compound & symmetry & case & theory & result & lab value \\
\hline
aluminum antimonide & P4/mmm & - & DFT (PBEsol) & unit-cell edge length a 3.416 Å; length of lattice vector c 3.731 Å; density 5.673 g/cc; average nearest-neighbor distance 3.052 Å & AlSb (cubic, F-43m): density 4.26 g/cm³ (298 K) \\
ordered GaP$_{0.5}$As$_{0.5}$ & P3m1 & - & DFT (PBE) & unit-cell edge length a 3.965 Å; length of lattice vector c 13.07 Å; density 4.579 g/cc; average nearest-neighbor distance 2.419 Å & - \\
Ti2IrPdSi4 & Pm & -3% biaxial strain in the (001) plane & DFT (r2SCAN) & unit-cell edge length a 4.632 Å; b lattice parameter 3.780 Å; length of lattice vector c 6.689 Å; density 7.301 g/cc; average nearest-neighbor distance 2.431 Å; shortest Si–neighbor distance in the first coordination shell 2.365 Å & - \\
Cs2ZrF4Br2 & P4/mmm & - & DFT (PBE) & unit-cell edge length a 4.518 Å; length of lattice vector c 12.34 Å; density 3.910 g/cc; average nearest-neighbor distance 2.630 Å; shortest Zr–neighbor distance in the first coordination shell 1.982 Å; longest Zr bond length in the first coordination shell 1.982 Å & - \\
ordered Mg$_{0.75}$Zn$_{0.25}$O & R$\bar{3}$m & at 3 GPa & DFT (PBEsol) & unit-cell edge length a 2.974 Å; length of lattice vector c 29.05 Å; density 4.527 g/cc; average nearest-neighbor distance 2.094 Å; shortest Mg–neighbor distance in the first coordination shell 2.082 Å; longest Mg bond length in the first coordination shell 2.099 Å & - \\
ScGaN2 & P3m1 & at 3 GPa & DFT (PBE) & unit-cell edge length a 3.371 Å; length of lattice vector c 5.255 Å; density 4.583 g/cc; average nearest-neighbor distance 1.994 Å; mean Ga-site bond distance (CN = 4) 2.006 Å & - \\
4H-silicon carbide & P6$_3$mc & -1.6% uniaxial strain along [0001] & DFT (PBEsol) & unit-cell edge length a 3.085 Å; length of lattice vector c 9.920 Å; density 3.258 g/cc; average nearest-neighbor distance 1.873 Å; shortest C–neighbor distance in the first coordination shell 1.870 Å; longest C bond length in the first coordination shell 1.883 Å & unstrained SiC (4-layer polytype, P63mc): density 3.2 g/cm³ (ceramic, sintered, mixed 4H/6H, powder with 1.69 wt% O); unstrained SiC (4H, P63mc): a = 3.081, c = 10.085 Å \\
alpha-cesium lead bromide & - & at 2 GPa & DFT (PBE) & unit-cell edge length a 5.821 Å; density 4.882 g/cc; average nearest-neighbor distance 3.151 Å & CsPbBr3 (orthorhombic, Pnma) at ambient pressure: density 4.86 g/cm³; CsPbBr3 (perovskite, Pm-3m) at ambient pressure: a = 5.874 Å (high-temperature form) \\
CaZrGe2Si2 & Imm2 & - & DFT (PBE) & unit-cell edge length a 3.783 Å; b lattice parameter 3.817 Å; length of lattice vector c 16.91 Å; density 4.526 g/cc; average nearest-neighbor distance 2.592 Å & - \\
K$_2$Zn$_6$O$_7$ & P4$_2$/mnm & -1.6% biaxial strain in the (001) plane & DFT (r2SCAN) & unit-cell edge length a 10.67 Å; length of lattice vector c 3.383 Å; density 5.021 g/cc; average nearest-neighbor distance 2.031 Å; shortest Zn–neighbor distance in the first coordination shell 1.868 Å; longest Zn bond length in the first coordination shell 2.011 Å & - \\
HfSi$_5$N$_8$ & Pm & +3.6% biaxial strain in the (001) plane & DFT (PBEsol) & unit-cell edge length a 8.052 Å; b lattice parameter 3.093 Å; length of lattice vector c 7.735 Å; density 4.293 g/cc; average nearest-neighbor distance 1.766 Å; shortest N–neighbor distance in the first coordination shell 1.695 Å & - \\
ordered Mo$_{0.5}$W$_{0.5}$S$_2$ & P$\bar{6}$m2 & at 1 GPa & PBE+D3(BJ) & unit-cell edge length a 3.142 Å; length of lattice vector c 11.95 Å; density 6.632 g/cc; average nearest-neighbor distance 2.400 Å & - \\